Computed values

[LAK on r2SCAN geometries] amorphous InGaZnO4, In atom (bonded to 6 O; 3.94 Å from the defect) at an O vacancy holding one H (charge -1; as H on metal; the missing O was bonded to 1 In, 1 Ga and 1 Zn; nearest metals Ga at 1.8 Å, Zn at 2.1 Å, In at 2.6 Å, Zn at 2.7 Å and Zn at 3.3 Å) (remark: such values missed their lab check, which had only other elements; a learned potential made the glass; it may ionize in a larger cell; metals trap two of the electrons, and in HSE06 such forms are almost never as stable as charge +1; includes a lasting rearrangement of the glass; the sign means little, as η is near 1): nuclear quadrupole interaction constant C_Q(¹¹⁵In) = -207 MHz